crystal	symmetry	method	result
hexagonal chromium titanium aluminum carbide	P63/mmc	DFT-LDA	density of states N(E) averaged over approximately E_F ± 0.4 eV 0.756 states/eV per atom; maximum local spin moment 0.000 μB; spin polarisation of the electronic states near the Fermi level 17.02 %
monoclinic WSnS3Se	C2/m	rev-vdW-DF2	density of states N(E) averaged over approximately E_F ± 0.4 eV 0.430 states/eV per atom